DFT results

Mo3SeS2Te3, two-dimensional structure; DFT (LDA) (remark: doubtful: the cell and its end members may not have kept one structure); E_mix (reference: MoSeTe and MoSTe sheets of the same type) -3.401 meV per atom